Crystal  Symmetry  Case  Functional  Remark  Result
La$_{5}$Pt$_{2}$Sn  Fmmm  Y$_{La}$ defect (3-fold site), on 1 of 20 sublattice sites  DFT-HSE06  doubtful: it includes the strain energy of another functional's geometry  substitution energy -0.09 eV
CsCl-type YZn  -  Ga$_{Zn}$ defect, on 1 of 16 sublattice sites  DFT-r2SCAN  -  substitution energy -0.66 eV
Pd3AgCu2  P-3m1  neutral Ag vacancy, 54-atom cell, from the pure elements  DFT-r2SCAN  -  E$_{form}$ 0.77 eV
W$_{3}$Si$_{5}$C$_{8}$  Pm  Ge$_{C}$ defect (site 7 of 8), on 1 of 16 sublattice sites  PET-MAD-S 1.6 (machine-learned potential)  -  substitution energy 2.47 eV
MgSc$_{2}$Ir  P4/mmm  (1 1 0)-oriented surface, t$_{film}$ = 17.6 Å  r2SCAN+SOC  -  surface energy γ 1.14 J/m^2
GaAl$_{6}$P$_{6}$As  R3m  As$_{P}^{0}$ defect (site 6 of 6), 42-atom cell, chemical potentials of the pure elements  SOGGA  -  E$_{form}$ 0.30 eV
AcOBr  P4/nmm  v$_{O}^{0}$ defect, 24-atom host supercell  DFT-r2SCAN  -  calculated largest energy gap near the Fermi level 3.446 eV; calculated E$_{gap}$ (HOMO-LUMO) 1.290 eV
Pd$_{5}$Au$_{4}$Ag$_{2}$  P$\bar{1}$  Cu$_{Ag}$ defect, on 1 of 6 sublattice sites  PET-OMAD-S (machine-learned potential)  -  substitution energy 0.02 eV
InGaZnO$_{4}$  R3m  Nb$_{In}$ defect, on 1 of 4 sublattice sites  DFT-PBEsol  -  substitution energy -0.65 eV
Ta$_{3}$VW$_{4}$  P4/mmm  -  PET-OMAD-S (machine-learned potential)  without LO-TO splitting  highest phonon wavenumber at q = 0 (without LO–TO splitting) 288 cm-1
Pt$_{5}$In$_{2}$  Cccm  -  PET-MAD-S 1.6 (machine-learned potential)  -  atomic volume 17.1 Å³/atom
InAl$_{2}$P$_{2}$Sb  P3m1  Si$_{P}$ defect (next to 3 Al and 1 In), doped with 25% silicon  DFT-r2SCAN  -  average DOS within approximately ±0.4 eV of the Fermi level 0.165 states/eV per atom